{"compound": "ordered Cs0.25Rb0.25K0.5NbO3", "space_group": "I4/mmm", "method": "optB86b-vdW", "remark": "doubtful: it includes the strain energy of another functional's geometry", "energy of mixing from RbKNb2O6 and CsKNb2O6 in the P4/mmm structure [meV/atom]": 0.723}